Computed values

Q: What does r2SCAN+rVV10//rev-vdW-DF2 give for the reaction Mo(Cp)* → Mo(cyclo[CCHCHCHCH])* + H* on Mo(321) (remark: the same calculation in rev-vdW-DF2 missed its lab check)?
A: The activation barrier relative to the adsorbed reactant is 0.54 eV.

Task: estimate the RPBE//rev-vdW-DF2 result for the loss of one H atom from adsorbed CNH to the Ru(10-11) surface, leaving CN* and H*.
Answer: activation barrier relative to the adsorbed reactant 0.74 eV